First-principles data

At the r²SCAN level, LaMn2Si3 (lanthanum manganese silicide) (space group Cmcm) shows a field gradient Vzz (La) of -10.3 ×10²¹ V/m², a field gradient's asymmetry (La) of 0.59, a quadrupole coupling size (La) of 51.3 MHz, a highest NQR line (La) of 10.6 MHz, a field gradient Vzz (Mn) of -4.26 ×10²¹ V/m² and a field gradient's asymmetry (Mn) of 0.45.
According to r²SCAN, La2YIr2 (space group P4/mbm) has a shear modulus of 18.8 GPa, a Young's modulus of 52.1 GPa, a Poisson ratio of 0.39, a density of 9.91 g/cm³, a hydrostatic bulk modulus of 79.3 GPa and a universal anisotropy index of 0.83.
According to r²SCAN, the Zr-Cu-Zn compound Zr3Cu2Zn7 (space group R-3m) (remark: metallic, and in good metals electrons carry most of the heat) has a bulk over shear modulus of 2.06, a longitudinal sound speed of 5.13 km/s, a transverse sound speed of 2.78 km/s, a mean sound speed of 3.11 km/s, a Debye temperature of 371 K and a minimum lattice thermal conductivity of 0.96 W/(m K).
At the r²SCAN level, Ba3 O6 Te1 (space group R-3) shows an electron density of states mass of 0.63 m_e, an effective density of conduction states at 300 K of 1.3e+19 per cm³, a distance to the next conduction band of 0.72 eV, a hole mass of 5.9 m_e, a hole density of states mass of 11 m_e and an effective density of valence states at 300 K of 9.7e+20 per cm³.
According to r²SCAN, the Ta-Ni-Ga compound TaNi6Ga (space group P-6m2) has an electrons per atom (filled shells, Ta 5d) of 4.1, a band centre from the Fermi level (filled shells, Ta 5d) of -3.50 eV, an electrons per atom (filled shells, Ni 3d) of 8.8, a band centre from the Fermi level (filled shells, Ni 3d) of -2.12 eV, an electrons per atom (filled shells, Ga 4s) of 1.2 and a band centre from the Fermi level (filled shells, Ga 4s) of -7.90 eV.
According to r2SCAN+rVV10 shifted to the HSE06 gap, Na4NdHo3Te8 (space group R-3m) has a refractive index at long wavelengths of 2.63, an electronic permittivity of 6.93, a refractive index at 589 nm of 2.99, a birefringence at long wavelengths of 0.179, a birefringence at 589 nm of 0.332 and an onset of direct absorption at 1 per μm of 2.78 eV.
According to r2SCAN+rVV10, La2PdTe (space group Cmcm) has a resistivity times mean free path along worst axis of 56.9 ×10⁻¹⁶ Ω m².
According to r²SCAN, P1 S5 Sc5 (space group C2/m) has a colour CIELAB (L*) of 49, a colour CIELAB (a*) of -3, a colour CIELAB (b*) of -12 and a colour CIELAB (C*) of 13.